## silicon tetrafluoride (SiF$_{4}$) in C2/c
r2SCANh results
calculated min. direct gap: 10.07 eV

## C$_{2}$H$_{4}$S$_{2}$ in Pna2$_{1}$
HSE06+D3 results
calculated min. direct gap: 3.297 eV

## CuAu-type In$_{0.5}$Ga$_{0.5}$P
LDA results
calculated min. direct gap: 0.672 eV
measured: In0.5Ga0.5P (alloy, F-43m): band gap = 1.9 eV (298 K, direct, random alloy (disordered Ga/In))

## Pb$_{4}$HgSe$_{5}$ in R$\bar{3}$m
WC results
calculated min. direct gap: 0.472 eV

## La4SnPbO10 in P2/m, +4.5% uniaxial strain along [010]
HSE06 results
calculated min. direct gap: 2.569 eV
harmonic average of the effective mass of holes over crystal directions: 1.817 m0
ΔE vs. the undeformed cell: 19.28 meV/atom
σ (uniaxial, tension positive): 9.831 GPa

## LiAg$_{2}$SbSe$_{4}$ in P$\bar{4}$2m
r²SCAN results
calculated min. direct gap: 1.152 eV

## KLiSn$_{4}$Cl$_{10}$ in I422, P = 1.5 GPa
HSE06@PBE results
calculated min. direct gap: 3.677 eV

## CsHSe in P2$_{1}$/m
HISS results
calculated min. direct gap: 4.068 eV
harmonic average of the effective mass of holes over crystal directions: 1.074 m0

## K2LiGaF6 in Fm-3m
revPBE0 results
calculated min. direct gap: 9.741 eV

## CsAgZnSe$_{2}$ in Cmme, keeping the CsAuZnSe$_{2}$ lattice
HSE06 results
calculated min. direct gap: 2.992 eV
harmonic average of the effective mass of holes over crystal directions: 0.755 m0

## zinc sulfide (ZnS) in P6$_{3}$mc
r²SCAN results
calculated min. direct gap: 2.726 eV
measured: ZnS (zinc-blende, F-43m): band gap = 3.67 eV (298 K, direct, optical absorption)

## aluminum tantalate (AlTaO$_{4}$) in P1
revPBE0 results
calculated min. direct gap: 5.376 eV

## Pb$_{2}$Cd$_{3}$SnS$_{6}$ in P3m1, keeping the Pb$_{2}$Cd$_{3}$SnSe$_{6}$ lattice
vdW-DF3-opt1 results
remark: doubtful: a control may not isolate what it is meant to, or may not be quite as described
calculated min. direct gap: 0.764 eV

## Pb$_{2}$Hg$_{4}$SSe$_{5}$ in P3m1
HSE06 results
calculated min. direct gap: 0.597 eV
optical transition energy (median): 4.088 eV

## ordered Cd$_{0.25}$Hg$_{0.75}$Te in R3m
PBE0 results
calculated min. direct gap: 0.567 eV

## InGa$_{4}$AlP$_{6}$ in Pmm2, uniaxial [001] strain of +1%
B3PW91 results
calculated min. direct gap: 2.735 eV